DFT results

Within PBE, the CuAl2-type FeGe2(101) surface (d_slab = 9.4 Å) (remark: not the ground state) is found to have an electronic density of states near the Fermi level (within about 0.2 eV) of 0.526 states/eV per atom, a spin polarisation near the Fermi level of -32.25 % and a largest atomic spin magnetic moment of 1.793 μ_B.